Computed values

According to HSE06 on r2SCAN geometries, a Zn atom (bonded to 4 O and 1 H; to 5 O without the defect; 2.13 Å from the defect) at interstitial H (charge -1; as H on metal; nearest metals Zn at 1.5 Å, Zn at 1.8 Å, Zn at 2.1 Å, Zn at 2.7 Å and Zn at 3.1 Å) in amorphous In-Zn oxide (In:Zn = 1:3) (remark: such values missed their lab check; a learned potential made the glass; usually not the lowest form at this charge; the sign means little, as η is near 1) has a ⁶⁷Zn quadrupole coupling constant (C_Q) of 25.0 MHz.
According to HSE06 on r2SCAN geometries, an In atom (bonded to 6 O; 3.55 Å from the defect) at interstitial H (charge -1; as H on metal; nearest metals In at 1.9 Å, In at 2.0 Å, In at 2.9 Å, In at 3.3 Å and In at 3.4 Å) in glassy In₂O₃ (remark: such values missed their lab check, which had only other elements; a learned potential made the glass; the structure isn't a minimum in HSE06; usually not the lowest form at this charge) has a QCC C_Q for In-115 of 142 MHz.
According to PBEsol on HSE06 geometries, substitutional Al paired with substitutional Al in C (No. 227) (charge +1, spin 1/2, about Cs symmetry, nucleus: Al with 6 C at 1.86 to 2.30 Å and 1 Al at 2.19 Å, part of the defect, 1.94 Å from the atom with the most spin) has a ²⁷Al C_Q of -13.0 MHz and an integrated spin magnetization in the atom's Voronoi volume of 0.048 electrons.
At the r2SCAN level, a C dangling bond (backed by three C, a C on a Si site of the top layer) with added Br near the interface of SiO2 on the polar faces of 4H-SiC (model 4) (interface 1 (SiO₂ on the silicon face, (0001), of 4H-SiC), 1.1 Å into the 4H-SiC) (remark: one site in one model; shallow levels aren't counted; a lower structure may be missing; its depth differs with its charge) shows a stable charge state q for all Fermi levels in the 4H-SiC gap of 0.00 e.